Simulation summary

We ran r²SCAN on FNa3O9Si3Sn (space group C2/m) and found that its C44 is 6.1 GPa, its C55 is 47.1 GPa, its C66 is 30.7 GPa, its C15 is 9.7 GPa, its C25 is -4.0 GPa and its C35 is -8.4 GPa.